Computed values

PBE+D3(BJ) predicts that Bi<sub>3</sub>SbS<sub>3</sub>Te<sub>3</sub> in No. 160 ([1-100] axis strained uniaxially by +2%) has a volume of 29 Å³/atom. LDA predicts that CdHgSSe in P3m1 has a volume of 26 Å³/atom. GW (G0W0 from PBE) gives tungsten sulfide (WS<sub>2</sub>) in No. 194 ([1-100] axis strained uniaxially by +0.75%) a calculated band gap of 1.4 eV. In the lab, unstrained WS2 (P63/mmc) shows a band gap of 1.4 eV (indirect, bulk). r²SCAN gives LiAsF<sub>6</sub> in No. 148 (cell parameters taken from LiPF<sub>6</sub>) (remark: doubtful) a hole mass (harmonic mean over directions) of 6.434 m_e. PBE gives SnGe2SiO8 in Pmmm a longest distance from O to its first shell of neighbours of 1.990 Å. PBEsol gives lead calcium zirconium oxide (PbCaZr<sub>2</sub>O<sub>6</sub>) in No. 160 a lattice constant a of 5.821 Å, a lattice constant c of 14.61 Å, a density of 6.109 g/cm³ and a mean distance to the nearest neighbour of 2.095 Å. PBEsol gives Cd<sub>8</sub>S<sub>3</sub>Se<sub>5</sub> in No. 10 a density of 6.798 g/cm³, a mean distance to the nearest neighbour of 2.749 Å, a lattice constant a of 6.788 Å, a lattice constant b of 3.913 Å, a lattice constant c of 12.99 Å and a β of the conventional cell of 100.0 °. r²SCAN gives yttrium silver germanide (YAgGe) in No. 189 ([11-20] axis strained uniaxially by -1%) a calculated band gap of 0.0 eV. PBE predicts that In3AlO6 in R-3 (R3 order with 12% unlike pairs) has an energy relative to the R3 order with 50% unlike pairs of 21.38 meV/atom. PBE gives hafnium tin oxide (HfSnO<sub>4</sub>) in No. 18 a volume of 12 Å³/atom. r²SCAN predicts that a sheet of Bi2Br3I3 (+2.4% uniaxial strain in its plane, at right angles to a shortest lattice vector) has a calculated band gap of 3.0 eV. PBEsol gives intermetallic CoFe in No. 65 a longest distance from Fe to its first shell of neighbours of 2.437 Å. PBEsol predicts that InSc<sub>2</sub>BN<sub>4</sub> in No. 10 has an elastic Debye temperature of 520.9 K. rSCAN predicts that Al<sub>4</sub>AsSb<sub>3</sub> in No. 65 has a density of states within about 0.2 eV of the Fermi level of 0.428 states/eV per atom. MACE-MPA-0 (machine-learned potential) gives SiGe<sub>9</sub> in No. 160 a bulk modulus of 75 GPa. GLLB-SC gives tantalum oxide (Ta<sub>2</sub>O<sub>5</sub>) in No. 65 (+1.6% axial strain along [100] at fixed cross-section) a hole mass (harmonic mean over directions) of 2.446 m_e. LDA predicts that gallium nitride (GaN) has a bulk modulus of 199 GPa. In experiments on it, the bulk modulus is 187 GPa (wurtzite, bulk material, high-pressure X-ray diffraction). rev-vdW-DF2 gives orthorhombic GeTe an energy relative to the rocksalt structure of -0.04 meV/atom. PBEsol gives intermetallic Zr<sub>3</sub>Mo<sub>3</sub>GaSn in No. 146 (under an applied pressure of 9 GPa) a volume of 17 Å³/atom. PBEsol gives cadmium zinc sulfide (CdZn<sub>3</sub>S<sub>4</sub>) in No. 156 (biaxially strained by -1% in the (0001) plane) a volume of 20 Å³/atom. PET-OMat-S (machine-learned potential) predicts that cobalt nickel silicide (Co<sub>7</sub>NiSi<sub>8</sub>) in No. 146 (biaxially strained by -1.5% in the (0001) plane) has an energy relative to the unstrained cell of 6.779 meV/atom and a mean in-plane stress, positive in tension of -6.659 GPa. MACE-MPA-0 (machine-learned potential) predicts that CuNi3 in Pm-3m has a volume of 11 Å³/atom. GW (G0W0 from PBEsol) gives GeSi<sub>3</sub> in No. 115 (biaxially strained by +3% in the (100) plane) a calculated smallest direct gap of 0.816 eV. HSE06 gives cadmium zinc sulfide (CdZnS<sub>2</sub>) in No. 156 (cell parameters taken from CdZnSe<sub>2</sub>) a calculated band gap of 1.9 eV.